Calculated properties

* gaseous TiH2F2, name: difluorodihydridotitanium: ωB97M-V//ωB97X-D3(BJ) energy change of the cation on relaxation from the neutral geometry (with rearrangement) -4.07 eV, energy change of the anion on relaxation from the neutral geometry -0.38 eV